Computed values

At the HSE06 hybrid DFT level, Nb2TaTi3GeSi2 [Imm2] shows a calculated energy gap of 0.0 eV. According to r2SCAN+D3(BJ), C20H19NO4 [P-1] (-1.2% biaxial strain parallel to (010)) has a calculated energy gap of 2.1 eV. According to HSE06 hybrid DFT, PtGe2O4 [P2_1/c] has a calculated energy gap of 1.5 eV. According to HISS, Co5RuMoW [P1] has a calculated energy gap of 0.0 eV.